First-principles data

| compound | system | theory | remark | tensile (+) or compressive (−) surface stress along the cell's 3.10 Å axis [N/m] | surface stress in the in-plane direction orthogonal to the 3.10 Å edge of the surface cell (positive values tensile) [N/m] | absolute in-plane shear surface stress parallel to the 3.10 Å cell edge [N/m] |
|---|---|---|---|---|---|---|
| free-standing wurtzite (P6_3mc) AlN(10-10) slab with 5 cation layers | bare | r²SCAN+rVV10 | not checked against measurements | -3.77 | -5.81 | 0.00 |